{"compound": "amorphous InGaZnO4 quenched at 3 K/ps", "system": "O atom (bonded to 1 Ga and 3 Zn at 1.91 to 2.03 Å), defect-free, melt-quenched sample 8", "method": "r2SCAN meta-GGA", "remark": "such values missed their lab check; a learned potential made the glass", "¹⁷O NMR quadrupolar coupling parameter C_Q [MHz]": 2.08, "asymmetry parameter η of the electric field gradient tensor": 0.60}